{"compound": "Co8Pt3", "space_group": "C2/m, monoclinic", "method": "hybrid DFT (HSE06)", "density of states within about 0.4 eV of the Fermi level [states/eV per atom]": 0.316, "spin polarisation near the Fermi level [%]": -34.62}
{"compound": "Hf2Ir5Pt", "space_group": "Pbam, orthorhombic", "method": "vdW-DF-cx", "density of states within about 0.4 eV of the Fermi level [states/eV per atom]": 0.603}